Simulation summary

crystal & space group & case & theory & remark & result \\
\hline
decomposition of adsorbed C$_{2}$H$_{5}$ to adsorbed CH$_{3}$ and adsorbed CH$_{2}$ on Si/Ti-terminated Ti$_{5}$Si$_{3}$(0001) & - & - & r2SCAN+rVV10//rev-vdW-DF2 & the same calculation in rev-vdW-DF2 missed its lab check; run without spin, with rev-vdW-DF2's change with spin added; the program warned about an electronic state & forward activation barrier from the adsorbed reactant 1.26 eV \\
decomposition of adsorbed AlH(CH$_{3}$)$_{2}$Br to adsorbed AlH(CH$_{3}$)Br and adsorbed CH$_{3}$ on Al/Sc-terminated Al$_{3}$Sc(111) & - & - & RPBE//rev-vdW-DF2 & this method puts whole depositions too far uphill & reaction energy relative to isolated adsorbed species, without coadsorbate interactions 0.08 eV \\
CoSi2 & Fm-3m & Ge on Co's site & PBEsol + defect scattering theory & not checked against measurements & dρ_0/dc (c → 0) 5.76 μΩ cm per at.% \\
amorphous In-Ga-Zn oxide (In:Ga:Zn = 1:2:1) & - & O atom (bonded to 1 In and 2 Ga; 2.85 Å from the defect) at interstitial H (charge -1; as H on metal; nearest metals Zn at 1.8 Å, In at 1.9 Å, Zn at 2.8 Å, Ga at 3.0 Å and Zn at 3.2 Å) & HSE06 on r2SCAN geometries & such values missed their lab check; a learned potential made the glass; usually not the lowest form at this charge; includes a lasting rearrangement of the glass & C_Q(¹⁷O) 5.47 MHz \\
Cl-covered Si(001)-2×1 & - & reaction SiH4(g) + Cl* → SiH3* + HCl(g) (exchange with a surface group; the two bonds swap partners) at a surface Si atom, 2.36 nm² cell & r2SCAN+rVV10 & not checked against measurements & binding energy before reaction (negative if bound) -0.10 eV \\
H-terminated Al$_{0.25}$Ga$_{0.75}$N(0001)-(2×2) with N adatoms & - & reaction Mg(C5H5)2(g) + H* → MgC5H5* + C5H6(g) (exchange with a surface group; the molecule's C atom bonds to the surface group's H atom, and the rest of the molecule stays on the surface) at a surface N adatom, 1.04 nm² cell & r2SCAN+rVV10 & one random arrangement of the alloy; the saddle covers only a later part of the step & zero-point correction to the activation barrier, from the start of the path -0.12 eV; zero-point energy correction to the transition-state energy relative to the separated reactants -0.14 eV \\
wurtzite AlN doped with 8.33% Dy on the cation sites & - & stress-free, one quasi-random Al44Dy4N48 cell, uniform polarization reversal through the layered hexagonal structure & HSE06 on r2SCAN+rVV10 geometries & not checked against measurements & ΔE$_{sw}$ (switching barrier) 220.5 meV per formula unit \\
amorphous 2:1:3 indium-gallium-zinc oxide & - & O atom (neighbours Ga at 1.79 Å (which has 4 O), In at 2.15 Å (6 O), In at 2.16 Å (6 O); 3.67 Å from the defect) at an O vacancy (charge 0; the missing O was bonded to 1 In and 2 Zn; nearest metals In at 1.2 Å, Zn at 2.3 Å, Zn at 2.4 Å, In at 3.0 Å and Zn at 3.1 Å) & r2SCAN & not checked against measurements; a learned potential made the glass; includes a lasting rearrangement of the glass; with the core hole its sign may differ & O 1s XPS binding energy shift (initial-state approximation) referenced to the mean of all O sites in the defect-free film -0.13 eV; initial-state chemical shift of the O 1s XPS binding energy from the same atom's defect-free value -0.61 eV \\
free-standing (001) slab of tetragonal (P42/nmc) ZrO$_{2}$ with 8 cation layers & - & indexed on a 3.6 × 3.6 × 5.2 Å cell, with 2 × (O replaced by 2 F) on each face per 26 Å² cell & HSE06 on r2SCAN+rVV10 geometries & not checked against measurements; the film left that phase as it relaxed, and what it became depends on the search; the k-mesh can miss a band edge & ionisation energy (mean of both faces) 9.43 eV; mean electron affinity of the two faces 3.80 eV; calculated VBM–CBM gap (counting any surface states) 5.62 eV \\
bare RuAl(110) & - & C atom (in C2H5Zn; bonded to 3 H and C) of reacted ZnEt2 (split into C2H5Zn (on Ru) and C2H5 (on Ru)), coverage 1.00 per nm² & RPBE ΔSCF on r2SCAN+rVV10 geometries & its lab check passed, but had no case like this; other products may be lower; a charge-transfer final state, so the main line may lie higher & carbon 1s electron binding energy below the Fermi level after calibration against a single experimental peak 284.45 eV \\
low-cristobalite SiO$_{2}$(101) carrying 4.9 single silanol (≡Si–OH) sites per nm² & - & etch step (*O)3SiF + SF4(g) → (*O)2SiF2 + *OSF3 (SF4 breaking the Si-O back bond), 1.63 nm² cell & r2SCAN+rVV10 & - & Si-F distance at the transition state (a bond that the reaction forms) 1.62 Å; O-S distance at the transition state (a bond that the reaction forms) 1.96 Å; scissile F–S bond length in the transition structure 2.39 angstrom; scissile Si–O bond length in the transition structure 2.17 angstrom \\
amorphous 3:1:1 indium-gallium-zinc oxide & - & metal with a share of the trapped electrons at an O vacancy holding one H (charge -1; with two electrons trapped on metals) & r2SCAN & such values missed their lab check, which had only other elements; a learned potential made the glass; most sites may ionize in a larger cell; some sites include a lasting rearrangement of the glass; most sites are probably less stable than at charge +1 & mean absolute nuclear quadrupole coupling constant C_Q of indium-115 across 10 sites where that atom is indium 248 MHz; smallest absolute ¹¹⁵In quadrupole coupling constant C_Q among 10 sites where the atom is In 170 MHz; maximum magnitude of the ¹¹⁵In quadrupolar coupling constant C_Q over 10 In sites 326 MHz; ¹¹⁵In C_Q magnitude std. dev. (1σ, 10 In sites) 49 MHz \\
one Sb atom on defect-free freestanding single-layer 1H-WSe$_{2}$ & - & where it lands, in a periodic sheet of 81 atoms & r2SCAN+rVV10 & - & E$_{HOMO}$ vs. vacuum level on the side with the atom -5.29 eV; LUMO level, with the atom-side vacuum level as zero -3.65 eV \\
clean Pt(111) surface & - & reaction Hf(MeCp)2Me2 → Hf(MeCp)Me2* + MeCp* (Hf(MeCp)2Me2 = dimethylbis(methylcyclopentadienyl)hafnium), 1.07 nm² cell & optB88-vdW//r2SCAN+rVV10 & not checked against measurements; its electronic state is in doubt & ΔE, separated reactants → adsorbed products, annealed surface -3.18 eV \\
diamond-cubic Ge & Fd$\bar{3}$m, cubic & substitutional P ($\mathrm{P_{Ge}}$), charge +1, no free-carrier scattering, 1e20 defects/cm³ & HSE06 (partly with r2SCAN force constants) + T-matrix and Boltzmann transport & the same calculation in r2SCAN missed its lab check on dopants that give free carriers & lattice thermal conductivity suppression (1 − κ$_{L}$/κ$_{L}$,0) at 300 K 12 %; 300 K thermal resistivity rise due to defects 2.1 m K/kW \\
zirconium-doped R3m InGaZnO$_{4}$ with a dopant concentration of 3.1×10²¹ cm⁻³ (25% of the gallium sites) & - & crystal with Ga and Zn in separate layers, periodic array of neutral dopants, at the undoped r2SCAN lattice, no spin-orbit coupling & HSE06 on r2SCAN geometries & not checked against measurements & penetration of the Fermi level into the rigid conduction band of the undoped host filled with as many electrons 2.006 eV; electronic density of states at E$_{F}$ from the undoped band structure, rigidly filled with the same number of conduction electrons 3.2e+21 per eV per cm³ \\